DFT results

Compound & Theory & Remark & Result \\
\hline
cubic CaO(100) with a rhombohedral PdCoO₂(0001) overlayer & r²SCAN+rVV10 with HSE06 band edges & this method failed a lab check: a barrier's change between two metals on one substrate & φBn 2.00 eV; φBp 3.31 eV \\
SnO2-terminated cubic perovskite-structured BaSnO₃(001) covered by Ir(111) & r²SCAN+rVV10 with HSE06 band edges & - & φBn 0.253 eV \\
orthorhombic Sb₂Se₃(100) with a cubic YP(100) overlayer & r²SCAN+rVV10 with HSE06 band edges & this method failed a lab check: a barrier's change between two metals on one substrate & φBn 0.290 eV; φBp 1.05 eV \\
1L-SnO in contact with 1T-TaSe₂ & r²SCAN+rVV10 with HSE06 band edges & this method failed a lab check: a barrier's change between two contacts, against spectra & φBn 2.63 eV; φBp 1.36 eV \\
wurtz-stannite Cu₂MgSiS₄(010) with a fcc Cu(100) overlayer & r²SCAN+rVV10 with HSE06 band edges & this method failed a lab check: a barrier's change between two metals on one substrate & φBn 1.58 eV; φBp 1.52 eV \\
antiperovskite Sr₃BiN(110) with an orthorhombic BaAg₂(112) overlayer & r²SCAN+rVV10 with HSE06 band edges & this method failed a lab check: a barrier's change between two metals on one substrate & φBn 0.203 eV \\
Fd-3m LiZn(111) on P42/nmc ZrO2(101) & r²SCAN+rVV10 with HSE06 band edges & this method failed a lab check: a barrier's change between two metals on one substrate & φBn 1.25 eV; φBp 4.44 eV \\
orthorhombic AlInN₂(100) [wurtzite (11-20)] with an antiperovskite Ti₃InN(111) overlayer & r²SCAN+rVV10 with HSE06 band edges & this method failed a lab check: a barrier's change between two metals on one substrate & φBn 0.518 eV; φBp 2.00 eV \\
Fm-3m Au(111) on Fdd2 TiP2S6(100) & r²SCAN+rVV10 with HSE06 band edges & this method failed a lab check: a barrier's change between two metals on one substrate & φBn 0.518 eV; φBp 1.81 eV \\
Sr₀.₆P₀.₄O₁.₆–4H-SiC interface & r²SCAN with hybrid band edges & a learned potential made the glass; this method failed a lab check: barrier for electrons & conduction band offset (insulator minus the semiconductor) 2.14 eV \\
hexagonal YCuO₂(11-20) with a monoclinic Ir₄Si₅(001) overlayer, coincidence cell 2 & r²SCAN+rVV10 with HSE06 band edges & this method failed a lab check: a barrier's change between two metals on one substrate & φBn 1.79 eV; φBp 2.14 eV \\
1L-ZrS₂ in contact with Cu(110) & r²SCAN+rVV10 with HSE06 band edges & this method failed a lab check: a barrier's change between two contacts, against spectra & φBn 0.334 eV; φBp 1.65 eV \\
Fm-3m Pd(110) on Cmce LaOS(201), fit 4 & r²SCAN+rVV10 with HSE06 band edges & this method failed a lab check: a barrier's change between two metals on one substrate & φBn 1.76 eV; φBp 0.756 eV \\
cubic ZrO₂(111) with a tetragonal CuAl₂(110) overlayer & r²SCAN+rVV10 with HSE06 band edges & this method failed a lab check: a barrier's change between two metals on one substrate & φBn 0.549 eV; φBp 4.45 eV \\
fluorite CaF₂(110) with a β-Ta₂N(10-10) overlayer & r²SCAN+rVV10 with HSE06 band edges & this method failed a lab check: a barrier's change between two metals on one substrate & φBn 2.71 eV; φBp 6.79 eV \\
bixbyite-structured Sc₂O₃(110) covered by Bi(0001) & r²SCAN+rVV10 with HSE06 band edges & - & φBn 2.89 eV \\
Im-3m W(110) on R3m InSe(0001) & r²SCAN+rVV10 with HSE06 band edges & this method failed a lab check: a barrier's change between two metals on one substrate & φBn 0.837 eV; φBp 0.287 eV \\
ZrSi2 on Ga2AsP(001) & r²SCAN with HSE06 band edges & this method failed a lab check: a barrier's change between two contacts on one III–V crystal; this method failed a lab check: a barrier's change between two nitrides or other such compounds on Si or Ge & φBn 1.17 eV; φBp 0.642 eV \\
rhombohedral RbLaS₂(0001) with a fcc Pt(111) overlayer & r²SCAN+rVV10 with HSE06 band edges & this method failed a lab check: a barrier's change between two metals on one substrate & φBn 3.08 eV; φBp 0.348 eV \\
1L-MoSSe (Se side down) in contact with Au(111) & r²SCAN+rVV10 with HSE06 band edges & this method failed a lab check: a barrier's change between two contacts, against spectra & φBn 0.924 eV; φBp 1.02 eV \\
hexagonal BeO(10-10) with an orthorhombic Ni₃B(010) overlayer & r²SCAN+rVV10 with HSE06 band edges & this method failed a lab check: a barrier's change between two metals on one substrate & φBn 4.81 eV; φBp 4.78 eV \\
Mg contact to BP(001) & r²SCAN with HSE06 band edges & this method failed a lab check: a barrier's change between two contacts on one III–V crystal; this method failed a lab check: a barrier's change between two nitrides or other such compounds on Si or Ge & φBn 0.646 eV; φBp 1.30 eV \\
Pm-3m TiIr3(100) on I-43m Ca4Al6O13(100) & r²SCAN+rVV10 with HSE06 band edges & this method failed a lab check: a barrier's change between two metals on one substrate & φBn 1.30 eV; φBp 4.30 eV \\
1L-MoS₂ in contact with Au(100) & r²SCAN+rVV10 with HSE06 band edges & this method failed a lab check: a barrier's change between two contacts, against spectra & φBn 0.650 eV; φBp 1.43 eV \\